Simulation summary

Ta2O3(TeO3)2 (space group P21/c) by r²SCAN => calculated bandgap 3.77 eV
Be₂SeS (space group P-4m2, #115) by HSE06 => calculated bandgap 3.41 eV